Calculated properties

CuAu-type In₀.₅Ga₀.₅P by MACE-MPA-0 (machine-learned potential) => modulus of rigidity (Hill average) 36.21 GPa, Hill Young's modulus EH 93.48 GPa, largest normal-mode wavenumber at the simulation cell's Brillouin-zone center 330.2 cm⁻¹, ΔH_mix relative to InP (F-43m) and GaP (F-43m) 21.60 meV per atom, ν (Hill average) 0.291, polycrystalline longitudinal sound velocity 5.341 km/s